DFT results

Compound & Symmetry & Case & Functional & Remark & Proportion of anti-site defects at 1000 K (MLIP-based CE, DFT-scaled) [%] & Energy of ordering from an MLFF-trained cluster expansion scaled to density functional theory [meV atom⁻¹] \\
\hline
BaLaY3Si3O13 & P21 & pair: La Y & PET-MAD, in a cluster expansion on structures that the potential relaxed and DFT didn't & not scaled to DFT & 72.8 & 1 \\